Calculated properties

orthorhombic Y3ThP4 (Cmmm)
functional: derived from Eliashberg theory (on r2SCAN's linear response, with PBEsol's spin-orbit correction)
clean-limit depairing current density: 0.00 MA/cm²